DFT results

At the r²SCAN+rVV10 level, CsTl3In2I6 in C2/m, monoclinic shows a distance between the nearest thallium and iodine atoms of 3.40 angstrom, a distance between the nearest indium and iodine atoms of 3.43 angstrom and a distance between the nearest cesium and iodine atoms of 3.66 angstrom. According to r2SCAN meta-GGA, MoCr2Pd9 in P4/mmm has a distance between the nearest chromium and palladium atoms of 2.72 angstrom, a distance between the nearest molybdenum and palladium atoms of 2.73 angstrom and a shortest Pd–Pd bond length of 2.73 angstrom. At the r²SCAN+rVV10 level, TlLaI in P-3m1, trigonal shows a shortest Tl–Tl bond length of 2.94 angstrom, a distance between the nearest thallium and lanthanum atoms of 3.18 angstrom and a distance between the nearest lanthanum and iodine atoms of 3.33 angstrom. At the r²SCAN+rVV10 level, RaICl in Pnma, orthorhombic shows a distance between the nearest radium and chlorine atoms of 3.22 angstrom and a distance between the nearest radium and iodine atoms of 3.65 angstrom. According to r2SCAN meta-GGA, K2PbHgF6 in P4mm, tetragonal has a distance between the nearest mercury and fluorine atoms of 2.27 angstrom, a distance between the nearest lead and fluorine atoms of 2.28 angstrom and a distance between the nearest potassium and fluorine atoms of 2.74 angstrom. At the r2SCAN meta-GGA level, SrTaTeO6 in P-31c, trigonal shows a distance between the nearest tantalum and oxygen atoms of 2.00 angstrom, a distance between the nearest tellurium and oxygen atoms of 2.03 angstrom and a distance between the nearest strontium and oxygen atoms of 2.58 angstrom. At the r2SCAN meta-GGA level, La2H4Se in R-3m, rhombohedral shows a distance between the nearest lanthanum and hydrogen atoms of 2.35 angstrom and a distance between the nearest hydrogen and selenium atoms of 3.10 angstrom. According to r²SCAN+rVV10, acetonitrile in Cmc2_1, orthorhombic has a distance between the nearest carbon and hydrogen atoms of 1.09 angstrom and a distance between the nearest carbon and nitrogen atoms of 1.16 angstrom. According to r²SCAN+U, AgFeCr2O8 in P-3m1, trigonal has a distance between the nearest chromium and oxygen atoms of 1.58 angstrom, a distance between the nearest iron and oxygen atoms of 1.99 angstrom and a distance between the nearest silver and oxygen atoms of 2.51 angstrom. According to r2SCAN meta-GGA, Ca3Zn8Sn3 in Immm, orthorhombic has a shortest Zn–Zn bond length of 2.48 angstrom, a distance between the nearest zinc and tin atoms of 2.68 angstrom, a distance between the nearest calcium and zinc atoms of 3.11 angstrom and a shortest Sn–Sn bond length of 3.18 angstrom. According to r2SCAN meta-GGA, Ti2Nb3Si4 in P21/c has a shortest Si–Si bond length of 2.38 angstrom, a distance between the nearest niobium and silicon atoms of 2.51 angstrom and a distance between the nearest titanium and silicon atoms of 2.65 angstrom. At the r²SCAN+rVV10 level, K2NaInBi2 in Ibam, orthorhombic shows a distance between the nearest indium and bismuth atoms of 3.00 angstrom, a distance between the nearest sodium and bismuth atoms of 3.21 angstrom and a distance between the nearest potassium and bismuth atoms of 3.60 angstrom. According to r2SCAN meta-GGA, W2Cr in I4/mmm has a distance between the nearest tungsten and chromium atoms of 2.63 angstrom. According to r²SCAN+U, Ca2TiVO6 in C2/m has a distance between the nearest vanadium and oxygen atoms of 1.86 angstrom, a distance between the nearest titanium and oxygen atoms of 1.94 angstrom and a distance between the nearest calcium and oxygen atoms of 2.34 angstrom. According to r²SCAN+rVV10, RbEuSb in P4/nmm, tetragonal has a distance between the nearest europium and antimony atoms of 3.25 angstrom and a distance between the nearest rubidium and antimony atoms of 3.66 angstrom. At the r2SCAN meta-GGA level, Sr2LaPt4Sn3 in P-4m2, tetragonal shows a distance between the nearest platinum and tin atoms of 2.62 angstrom, a distance between the nearest lanthanum and platinum atoms of 2.86 angstrom and a distance between the nearest strontium and platinum atoms of 3.40 angstrom. At the r2SCAN meta-GGA level, HfTiAs in Pnma, orthorhombic shows a distance between the nearest titanium and arsenic atoms of 2.58 angstrom and a distance between the nearest hafnium and arsenic atoms of 2.75 angstrom. At the r2SCAN meta-GGA level, Zr3Be2B4 in C2/m shows a shortest B–B bond length of 1.79 angstrom, a distance between the nearest beryllium and boron atoms of 1.95 angstrom and a distance between the nearest zirconium and boron atoms of 2.55 angstrom. At the r2SCAN meta-GGA level, Ba5Ga2Al3Ge in P-6m2 shows a distance between the nearest gallium and aluminum atoms of 2.67 angstrom, a distance between the nearest barium and gallium atoms of 3.41 angstrom, a distance between the nearest barium and germanium atoms of 3.41 angstrom and a shortest Ba–Ba bond length of 3.67 angstrom. At the r²SCAN+U level, Mg3Mn4O7 in Immm, orthorhombic shows a distance between the nearest magnesium and oxygen atoms of 2.11 angstrom and a distance between the nearest manganese and oxygen atoms of 2.17 angstrom. At the r²SCAN+U+rVV10 level, Ni(CH3O2N2)2·2H2O in C2/c, monoclinic shows a distance between the nearest oxygen and hydrogen atoms of 0.99 angstrom, a distance between the nearest nitrogen and hydrogen atoms of 1.02 angstrom, a distance between the nearest carbon and oxygen atoms of 1.27 angstrom and a distance between the nearest nickel and oxygen atoms of 2.04 angstrom. According to r2SCAN meta-GGA, BaMg2F6 in P4/mmm, tetragonal has a distance between the nearest magnesium and fluorine atoms of 1.86 angstrom and a distance between the nearest barium and fluorine atoms of 2.74 angstrom. According to r²SCAN+rVV10, Rb(NH3)2Br in C2/c, monoclinic has a distance between the nearest nitrogen and hydrogen atoms of 1.02 angstrom, a distance between the nearest hydrogen and bromine atoms of 2.59 angstrom and a distance between the nearest rubidium and nitrogen atoms of 3.05 angstrom. At the r²SCAN+rVV10 level, Pb2ScPaS6 in R3, rhombohedral shows a distance between the nearest scandium and sulfur atoms of 2.55 angstrom, a distance between the nearest protactinium and sulfur atoms of 2.62 angstrom and a distance between the nearest lead and sulfur atoms of 2.96 angstrom. At the r2SCAN meta-GGA level, Ba2CrNpS6 in C2/m shows a distance between the nearest chromium and sulfur atoms of 2.41 angstrom, a distance between the nearest neptunium and sulfur atoms of 2.55 angstrom and a distance between the nearest barium and sulfur atoms of 3.17 angstrom. According to r2SCAN meta-GGA, LaMg2Rh2 in I4/mmm, tetragonal has a shortest Rh–Rh bond length of 2.54 angstrom, a distance between the nearest magnesium and rhodium atoms of 2.68 angstrom and a distance between the nearest lanthanum and rhodium atoms of 3.20 angstrom. According to r²SCAN+rVV10, C22H30MnN12O8 in P-1 has a distance between the nearest oxygen and hydrogen atoms of 0.98 angstrom, a distance between the nearest carbon and hydrogen atoms of 1.08 angstrom, a distance between the nearest carbon and oxygen atoms of 1.22 angstrom, a shortest N–N bond length of 1.31 angstrom, a distance between the nearest carbon and nitrogen atoms of 1.33 angstrom and a distance between the nearest manganese and oxygen atoms of 2.16 angstrom. At the r²SCAN+rVV10 level, C10H12F6NO2P in P-1, triclinic shows a distance between the nearest hydrogen and oxygen atoms of 0.97 angstrom, a distance between the nearest carbon and hydrogen atoms of 1.08 angstrom, a distance between the nearest carbon and nitrogen atoms of 1.33 angstrom, a distance between the nearest carbon and oxygen atoms of 1.34 angstrom, a shortest C–C bond length of 1.37 angstrom and a distance between the nearest phosphorus and fluorine atoms of 1.61 angstrom. According to r2SCAN meta-GGA, Fe5Zn3 in Pmm2 has a shortest Fe–Fe bond length of 2.50 angstrom and a distance between the nearest iron and zinc atoms of 2.56 angstrom. At the r2SCAN meta-GGA level, IrSi3P2 in P1, triclinic shows a distance between the nearest silicon and phosphorus atoms of 2.25 angstrom, a shortest Si–Si bond length of 2.29 angstrom and a distance between the nearest iridium and silicon atoms of 2.36 angstrom. According to r²SCAN+rVV10, Rb3Sc3ZrSe8 in R-3m, rhombohedral has a distance between the nearest scandium and selenium atoms of 2.71 angstrom, a distance between the nearest zirconium and selenium atoms of 2.72 angstrom and a distance between the nearest rubidium and selenium atoms of 3.37 angstrom. At the r²SCAN+rVV10 level, SrAg2PdCl6 in P1, triclinic shows a distance between the nearest palladium and chlorine atoms of 2.30 angstrom, a distance between the nearest silver and chlorine atoms of 2.57 angstrom and a distance between the nearest strontium and chlorine atoms of 2.90 angstrom.